First-principles data

## barium lanthanum tantalum oxide Ba₂LaTaO₆ in R3̄, rhombohedral, zirconium substituting for lanthanum (ZrLa), 1 in 4
r2SCAN+rVV10 results
remark: doubtful
total spin moment per cell: 0.333 Bohr magnetons
largest local magnetic moment (spin contribution): 0.062 Bohr magnetons

## PdNiGe in P4/nmm, Mg substituting for Ni, 1 in 8
HSE06 hybrid DFT results
energy of substitution: 1.75 eV

## barium cadmium copper oxide BaCdCu₄O₆ in C2/m, monoclinic
OFR2 results
remark: doubtful: the cell and its end members may not have kept one structure
ΔH_mix relative to BaCu₂O₃ (Cmmm) and CdCu₂O₃ (Cmmm): 34.23 meV atom⁻¹

## Sr₂ZnGa₂ intermetallic in C2/m, monoclinic
DFT (PBEsol) results
D(E) averaged from about 0.4 eV below to about 0.4 eV above EF: 0.618 states/eV per atom

## Sr2GeNAs in P21/m, (010) surface, 7.9 Å film
HSE06 hybrid DFT results
computed minimum direct energy gap: 1.062 eV

## Cd₂SSe in I4̄2d, tetragonal, neutral antisite selenium on the sulfur sublattice (SeS), 40-atom cell, from the pure elements
r2SCAN+D4 results
energy of formation: 0.24 eV

## Ag2IrBr6 in R-3
HSE06+D3(BJ) results
V/N: 24.9 Å3/atom

## NbMo₆ intermetallic in R3̄, rhombohedral, (101̄0) face, 6.8 Å film
r2SCAN meta-GGA results
D(E) averaged from about 0.2 eV below to about 0.2 eV above EF: 0.980 states/eV per atom

## CdHg2Zn2S5 in Cm
r2SCAN meta-GGA results
orientationally averaged effective hole mass (harmonic average): 0.292 m_e
ΔH_mix relative to Hg₃Zn₂S₅ (Cm) and Cd₃Zn₂S₅ (Cm): 0.956 meV atom⁻¹

## gallium tin antimonide GaSn₂Sb in I4̄2d, tetragonal, indium substituting for gallium (InGa), 1 in 8
r2SCAN meta-GGA results
cell length a: 6.392 Å
unit-cell parameter c: 12.83 Å
doped-site bond distance d_avg, averaged over the 4 nearest neighbours: 2.787 Å
relative change in volume per atom: 1.330 %

## κ-Co₃AlC
r2SCAN meta-GGA results
cell length a: 3.686 Å

## beta-digallium triselenide, molybdenum substituting for gallium (MoGa) (site 1 of 2), 1 in 12
DFT (PBEsol) results
energy of substitution: 2.59 eV

## Ag₂Cu intermetallic in P3m1, trigonal, platinum substituting for silver (PtAg) (site 6 of 6), 1 in 24
DFT-LDA results
remark: doubtful: it includes the strain energy of another functional's geometry
energy of substitution: -0.36 eV

## CSi₂Ge in Pmn2₁, orthorhombic
GFN1-xTB (tight binding) results
V/N: 16.6 Å3/atom

## palladium nickel platinum silicide PdNiPtSi₂ in Pmc2₁, orthorhombic
HSE06 hybrid DFT results
bulk modulus B: 201 GPa

## Ta₅Rh intermetallic in P4/mmm, tetragonal, tin substituting for tantalum (SnTa) (site 2 of 3), 1 in 20
HSE06 hybrid DFT results
D(E) averaged from about 0.4 eV below to about 0.4 eV above EF: 0.622 states/eV per atom

## Al₂BPAs₂(112̄0) surface in P3m1, trigonal, 9.4 Å film
HISS+SOC results
IP: 5.58 eV

## chlorothiodithiazyl chloride (N₂S₃Cl₂) in P2₁, monoclinic, free-standing 2D crystal, 1 layer
r2SCAN+D4 results
orientationally averaged effective hole mass (harmonic average): 1.710 m_e

## yttrium scandium indium nitride Y₂Sc₃In₃N₈ in Cmm2, orthorhombic, neutral scandium vacancy (VSc) (site 1 of 2), 32-atom cell
r2SCAN meta-GGA results
total spin moment per cell: 2.954 Bohr magnetons
largest local magnetic moment (spin contribution): 0.413 Bohr magnetons

## vanadium aluminum carbide V₅Al₂C₃ in R3̄m, rhombohedral, neutral vanadium vacancy (Vac_V) (site 3 of 3), 40-atom cell
HISS results
D(E) averaged from about 0.4 eV below to about 0.4 eV above EF: 0.323 states/eV per atom

## double perovskite Sr₂InReO₆(010) surface, 8.6 Å film
HSE06 hybrid DFT results
total magnetic moment per atom: 0.20 μB/atom

## titanium tantalum telluride TiTa₂Te₄ in C2/m, monoclinic, (110) face, 3.5 Å film
optPBE-vdW results
total magnetic moment per atom: 0.26 μB/atom

## MgGa₆Al intermetallic in P4/mmm, tetragonal, neutral magnesium vacancy (VMg), 32-atom cell
r2SCAN meta-GGA results
average outward relaxation of the first-neighbor shell around the defect: -0.098 Å
maximum host-atom displacement: 0.100 Å

## HfTi5CuTe2 in Amm2
PET-OMAD-S (machine-learned potential) results
polycrystalline transverse sound velocity: 2.763 km/s
θD from the mean sound velocity: 352.1 K

## barium iridium zinc oxide Ba₂IrZnO₆ in Fm3̄m, cubic
DFT (PBEsol) results
remark: not the ground state
bulk modulus B: 141 GPa

## Pb2CoWO6 in C2/m, V substituting for W, 1 in 4
EV93 results
remark: not the ground state
total spin moment per cell: 13 Bohr magnetons
largest local magnetic moment (spin contribution): 2.743 Bohr magnetons

## Ti3Ru2Cu in P4/mmm, neutral Ti-on-Cu antisite, 24-atom cell
DFT (PBEsol) results
D(E) averaged from about 0.4 eV below to about 0.4 eV above EF: 0.788 states/eV per atom

## K2NiF6 in Fm-3m, (110) surface, 11.4 Å film
PET-OMAD-S (machine-learned potential) results
surface energy: 0.18 J m⁻²

## Ru₂CoAl₃ intermetallic in P4/nmm, tetragonal, (100) face, 10.4 Å film
DFT (PBEsol) results
work function Φ: 4.82 eV

## MgSc₄PtCu₂ intermetallic in R3̄m, rhombohedral
HSEsol results
D(E) averaged from about 0.4 eV below to about 0.4 eV above EF: 0.575 states/eV per atom

## platinum tin vanadium selenide PtSnV₂Se₈ in C2/m, monoclinic, free-standing 2D crystal, 2 layers
PBEsol+DMFT results
remark: doubtful: the cells may differ in a second way, such as a distortion that only some of them made, so their differences needn't come from the stated change
largest paramagnetic-state d-shell local moment at long times: 1.041 Bohr magnetons
largest instantaneous d-electron local moment: 2.027 Bohr magnetons
quasiparticle mass renormalization: 1.991

## YbNiAl in P-62m
HSEsol results
D(E) averaged from about 0.2 eV below to about 0.2 eV above EF: 0.472 states/eV per atom